Calculated properties

## Al4As3Sb (space group Cm)
GFN1-xTB (tight binding) results
V/N: 22.3 Å³ per atom

## SnFeBa2O6 (space group P4/mmm), -2.25% uniaxial strain along [001], other dimensions held
GGA-PBEsol results
magnetic moment: 0.35 μ_B/atom

## InGaB2N4 (space group P3m1)
GGA-PBE results
direction-averaged hole mass m_h (harmonic mean): 0.538 m_0

## TiSSe, two-dimensional (2D) nanosheet
LDA results
workfunction: 5.67 eV